DFT results

## gas-phase dissociative electron attachment e⁻ + YCl3(NCMe) → YCl2(NCMe)⁻ (rearranged) + Cl, NCMe: acetonitrile
PBE0-D3(BJ)//ωB97X-D3(BJ) results
remark: not checked against measurements
thermochemical threshold energy at 0 K: 1.89 eV

## gas-phase dissociative ionization e⁻ + SiMe3(nBu) → SiMe2(nBu)⁺ + CH3 + 2 e⁻
PBE0-D3(BJ)//ωB97X-D3(BJ) results
remark: not checked against measurements
thermochemical threshold energy at 0 K: 9.54 eV

## gas-phase dissociative electron attachment e⁻ + AsMe2(NCO) → AsMe(NCO) + CH3⁻
r²SCAN-D4//ωB97X-D3(BJ) results
remark: not checked against measurements
thermochemical threshold energy at 0 K: 2.60 eV

## the gas-phase dissociative electron attachment e⁻ + SbFCl → SbF⁻ + Cl
CCSD(T)//ωB97X-D3(BJ) results
remark: not checked against measurements
thermochemical threshold energy at 0 K: 1.99 eV

## gas-phase dissociative electron attachment e⁻ + Ru(MeCp)(dmpd) → Ru(dmpd) + MeCp⁻, dmpd: 2,4-dimethylpentadienyl
r²SCAN-D4//ωB97X-D3(BJ) results
remark: not checked against measurements
thermochemical threshold energy at 0 K: 3.66 eV

## the gas-phase dissociative ionization e⁻ + SiF(OH)3 → Si(OH)3 + F⁺ + 2 e⁻
PBE0-D3(BJ)//ωB97X-D3(BJ) results
remark: not checked against measurements
thermochemical threshold energy at 0 K: 24.20 eV

## gas-phase dissociative electron attachment e⁻ + GaMe2(O2CH) → GaMe(O2CH) + CH3⁻
ωB97M-V//ωB97X-D3(BJ) results
remark: not checked against measurements
thermochemical threshold energy at 0 K: 3.29 eV

## gas-phase ion-pair formation e⁻ + Ir(MeCp)(cod) → Ir(cod)⁺ + MeCp⁻ + e⁻, cod: 1,5-cyclooctadiene
ωB97M-V//ωB97X-D3(BJ) results
remark: not checked against measurements
thermochemical threshold energy at 0 K: 9.30 eV

## electron-impact dissociative attachment of SiOCl2 gas forming SiOCl and Cl⁻
r²SCAN-D4//ωB97X-D3(BJ) results
remark: not checked against measurements
thermochemical threshold energy at 0 K: 0.67 eV

## gas-phase ion-pair formation e⁻ + AlMe2(tBu) → AlMe2⁻ + tBu⁺ + e⁻
r²SCAN-D4//ωB97X-D3(BJ) results
remark: not checked against measurements
thermochemical threshold energy at 0 K: 8.66 eV

## gas-phase ion-pair formation e⁻ + AcOtBu → CH3C(O)OC(CH3)2⁺ + CH3⁻ + e⁻, parent molecule: tert-butyl acetate
r²SCAN-D4//ωB97X-D3(BJ) results
remark: not checked against measurements
thermochemical threshold energy at 0 K: 9.80 eV

## gas-phase electron-impact dissociative ionization BH(NH2) + e⁻ → H⁺ + B(NH2) + 2e⁻
PBE0-D3(BJ)//ωB97X-D3(BJ) results
remark: not checked against measurements
thermochemical threshold energy at 0 K: 16.78 eV

## gas-phase dissociative ionization e⁻ + dmap → (CH3)2NCH2CHCH3 + O⁺ + 2 e⁻, parent molecule: 1-dimethylamino-2-propoxyl radical
PBE0-D3(BJ)//ωB97X-D3(BJ) results
remark: not checked against measurements
thermochemical threshold energy at 0 K: 17.90 eV

## gas-phase dissociative electron attachment e⁻ + MgH(NEtMe) → Mg(NEtMe) + H⁻
PBE0-D3(BJ)//ωB97X-D3(BJ) results
remark: not checked against measurements
thermochemical threshold energy at 0 K: 2.22 eV

## gas-phase dissociative electron attachment e⁻ + SnMe3(vinyl) → SnMe2(vinyl)⁻ + CH3
ωB97M-V//ωB97X-D3(BJ) results
remark: not checked against measurements
thermochemical threshold energy at 0 K: 1.27 eV

## gas-phase dissociative attachment (e + ZnCl2(AsH3) → AsH3 + ZnCl2⁻)
PBE0-D3(BJ)//ωB97X-D3(BJ) results
remark: not checked against measurements
thermochemical threshold energy at 0 K: -0.79 eV

## gas-phase dissociative electron attachment e⁻ + hfac → CF3CCHC(O)CF3⁻ + O, parent molecule: the neutral radical of the hexafluoroacetylacetonato ligand
B2GP-PLYP-D3(BJ)//ωB97X-D3(BJ) results
remark: not checked against measurements
thermochemical threshold energy at 0 K: 2.15 eV

## gas-phase dissociative ionization e⁻ + SiF4(PMe3) → SiF3(PMe3)⁺ + F + 2 e⁻
ωB97M-V//ωB97X-D3(BJ) results
remark: not checked against measurements
thermochemical threshold energy at 0 K: 11.40 eV

## the gas-phase dissociative electron attachment e⁻ + SnH2Me2 → SnHMe2 + H⁻
B2GP-PLYP-D3(BJ)//ωB97X-D3(BJ) results
remark: not checked against measurements
thermochemical threshold energy at 0 K: 2.65 eV

## gas-phase electron-impact dissociative ionization Ni(NH3) + e⁻ → Ni⁺ + NH3 + 2e⁻
ωB97M-V//ωB97X-D3(BJ) results
remark: not checked against measurements; a ground state's spin is unsure; spin-contaminated
thermochemical threshold energy at 0 K: 8.21 eV

## gas-phase dissociative electron attachment e⁻ + Cu(NEt2) → Cu⁻ + NEt2
PBE0-D3(BJ)//ωB97X-D3(BJ) results
remark: not checked against measurements
thermochemical threshold energy at 0 K: 0.71 eV

## the gas-phase ion-pair formation e⁻ + GeCl2(C2H4) → GeCl(C2H4)⁺ + Cl⁻ + e⁻
PBE0-D3(BJ)//ωB97X-D3(BJ) results
remark: not checked against measurements
thermochemical threshold energy at 0 K: 7.19 eV

## the gas-phase dissociative electron attachment e⁻ + Ru(CO)3(tBu-dad) → Ru(CO)3 + tBu-dad⁻, tBu-dad: 1,4-di-tert-butyl-1,4-diazabutadiene
ωB97M-V//ωB97X-D3(BJ) results
remark: not checked against measurements
thermochemical threshold energy at 0 K: 2.27 eV

## the gas-phase dissociative ionization e⁻ + CH2C≡CH → CH2C⁺ + CH + 2 e⁻, parent molecule: propargyl radical
r²SCAN-D4//ωB97X-D3(BJ) results
remark: not checked against measurements
thermochemical threshold energy at 0 K: 18.36 eV

## gas-phase dissociative ionization e⁻ + GaF3(SMe2) → GaF2(SMe2)⁺ + F + 2 e⁻
PBE0-D3(BJ)//ωB97X-D3(BJ) results
remark: not checked against measurements
thermochemical threshold energy at 0 K: 12.19 eV

## gas-phase dissociative electron attachment e⁻ + HfEt(NMe2)2 → HfEt(NMe2) + NMe2⁻
PBE0-D3(BJ)//ωB97X-D3(BJ) results
remark: not checked against measurements; the spin-orbit correction may lower a closed shell slightly too much
thermochemical threshold energy at 0 K: 3.49 eV

## electron-impact dissociative attachment of SnO(OH) gas forming Sn(OH) and O⁻
B2GP-PLYP-D3(BJ)//ωB97X-D3(BJ) results
remark: not checked against measurements
thermochemical threshold energy at 0 K: 2.08 eV

## gas-phase dissociative ionization e⁻ + SeHMe → SeMe⁺ + H + 2 e⁻
ωB97M-V//ωB97X-D3(BJ) results
remark: not checked against measurements
thermochemical threshold energy at 0 K: 11.97 eV

## the gas-phase dissociative electron attachment e⁻ + Al(C5Me5)Me → Al(C5Me5) + CH3⁻
r²SCAN-D4//ωB97X-D3(BJ) results
remark: not checked against measurements
thermochemical threshold energy at 0 K: 1.30 eV

## gas-phase EI fragmentation SO(OH) + e⁻ → [S(OH)]⁺ + O + 2e⁻
ωB97M-V//ωB97X-D3(BJ) results
remark: not checked against measurements
thermochemical threshold energy at 0 K: 14.38 eV

## electron-impact fragmentation of HfCl2Br gas into the cation HfClBr⁺ and the atomic anion Cl⁻
PBE0-D3(BJ)//ωB97X-D3(BJ) results
remark: not checked against measurements
thermochemical threshold energy at 0 K: 9.06 eV

## the gas-phase dissociative ionization e⁻ + Rh(acac)(cod) → Rh(cod)⁺ + acac + 2 e⁻, acac: acetylacetonato, cod: 1,5-cyclooctadiene
B2GP-PLYP-D3(BJ)//ωB97X-D3(BJ) results
remark: not checked against measurements
thermochemical threshold energy at 0 K: 10.46 eV